First-principles data

WC run on (010) Au1 K1 Se1 surface [Cmcm, #63], film thickness 16.3 Å finished: E_surf = 0.24 J m⁻²
HSE06 run on KHS [Cmcm], (100) surface, 4.6 Å film finished: E_surf = 0.14 J m⁻²
r²SCAN run on BaPtAuBiSb [P21/m], (010) surface, 4.8 Å film finished: E_surf = 0.54 J m⁻²
PBEsol run on CuPbAsO4 [P-1], (001) surface, 15.0 Å film finished: E_surf = 0.68 J m⁻²
vdW-DF-cx run on YWN3 [C2/m], (010) surface, 7.1 Å film (remark: doubtful: it includes the strain energy of another functional's geometry) finished: E_surf = 1.61 J m⁻²
PET-OMAD-S (machine-learned potential) run on (001) Ca1 Ge1 Pt1 surface [P21/c, #14], film thickness 13.9 Å finished: E_surf = 1.25 J m⁻²
BEEF-vdW run on (100) Ga2 V3 surface [P4/mbm, #127], film thickness 6.5 Å (remark: doubtful: it includes the strain energy of another functional's geometry) finished: E_surf = 2.28 J m⁻²
HSE06 run on Hf2TaNbGe2 [Immm], (001) surface, 14.7 Å film (remark: doubtful: it includes the strain energy of another functional's geometry) finished: E_surf = 1.95 J m⁻²
r²SCAN run on (001) O4 Sn1 Zr1 surface [C2/c, #15], film thickness 3.8 Å finished: E_surf = 1.02 J m⁻²
PBEsol run on (001) Au4 Pd3 Sc2 surface [C2/m, #12], film thickness 8.0 Å finished: E_surf = 1.63 J m⁻²
PET-OMAD-S (machine-learned potential) run on Nb2WMo6 [C2/m], (110) surface, 8.4 Å film finished: E_surf = 3.24 J m⁻²
LDA run on (010) Cu2 Ni1 O3 surface [Pmmn, #59], film thickness 4.7 Å (remark: not the ground state; doubtful: it includes the strain energy of another functional's geometry) finished: E_surf = 1.02 J m⁻²